## V$_2$O$_5$ (P$\bar{4}$m2)
r2SCAN results
volumetric mass density: 3.43 g/cm3
energy relative to competing phases: 14 meV per atom
E$_{coh}$: 5.83 eV/atom
experiment: V2O5 (Pmmn): density = 3.36 g/cm³ (293 K), cohesive energy = 5.6292 eV per atom (0 K)

## Ta$_2$PtO$_7$ (C2/c)
r2SCAN results
volumetric mass density: 9.61 g/cm3
energy relative to competing phases: 21 meV per atom
E$_{coh}$: 6.48 eV/atom